{"compound": "hydroxylated β-Ga2O3(010) at a terminal OH coverage of 5.8 nm⁻² and a bridging OH coverage of 5.8 nm⁻²", "system": "O atom (in C4H10GaO3; bonded to 2 O; accepting an H bond from O) of the adsorbed product of the step O-GaEt2* + O3 → O-GaEt(CH2CH2-OOOH)* (earlier: GaEt3 binds at O-H and loses Et as C2H6), adsorbate coverage of 0.73 per nm²", "method": "PBEsol ΔSCF on r²SCAN+rVV10 geometries", "remark": "not checked against measurements; the product may have lower forms; less sure, as electrons probably drifted into a level that the hole pulls down", "O 1s CLS vs. O bonded to 2 O in gas-phase O3 [eV]": -7.22}
{"compound": "Y/Cl co-doped o-ZrO2 (nonpolar Pbcn, Y on 6.25% of cation sites, Cl on 3.12% of anion sites)", "system": "zero external stress, random alloy modelled by one Zr30Y2O62Cl2 SQS", "method": "r²SCAN+rVV10", "remark": "not checked against measurements", "energy relative to the polar orthorhombic Pca2_1 phase [meV per formula unit]": 81.6}
{"compound": "alpha-Al2O3", "space_group": "R-3c", "system": "C on Al's site next to La on Al's site, charge +2, spin 1/2, about C1 symmetry, nucleus: Al with 5 O at 1.79 to 1.97 Å, 2.69 Å from the atom with the most spin", "method": "PBEsol on HSE06 geometries", "quadrupole coupling constant CQ(²⁷Al) [MHz]": 6.75, "Voronoi atomic spin population ρ [electrons]": -0.002}
{"compound": "gas-phase dissociative electron attachment e⁻ + WO2(NEt2)2 → WO2(NEt2)⁻ + NEt2", "method": "r²SCAN-D4//ωB97X-D3(BJ)", "remark": "not checked against measurements", "thermodynamic threshold (T = 0 K) [eV]": 2.18}